DFT results

[HSE] MgZn2SSeTe (P1, No. 1) (remark: doubtful: it includes the strain energy of another functional's geometry): energy of mixing ΔE_mix (reference states: Zn3SSeTe and Mg3SSeTe, both in space group Cm) = 15.85 meV atom⁻¹